Computed values

We ran r2SCAN on HSE06 geometries on an Al vacancy paired with an O vacancy in theta-alumina (C2/m, #12) (charge 0, spin 1/2, on the Al site with 4 O at a mean 1.77 Å and the O site with 3 Al at a mean 1.83 Å, about Cs symmetry, nucleus: Al with 4 O at 1.75 to 1.80 Å, 4.32 Å from the atom with the most spin, mean of 2 alike) (remark: the isotropic part lacks core polarization) and found that its ²⁷Al Fermi contact coupling A_iso is 0.63 MHz and its axial part b of the aluminum-27 hyperfine interaction (A∥ = A_iso + 2b) is 0.33 MHz.
We ran r2SCAN on HSE06 geometries on substitutional C on the Al site in wurtzite aluminum nitride (P6_3mc, #186) (charge +2, spin 1/2, about Cs symmetry, nucleus: Al with 4 N at 1.89 to 1.90 Å, 4.61 Å from the atom with the most spin, mean of 2 alike) (remark: the isotropic part lacks core polarization) and found that its ²⁷Al Fermi contact coupling A_iso is 5.28 MHz and its axial part b of the aluminum-27 hyperfine interaction (A∥ = A_iso + 2b) is 1.31 MHz.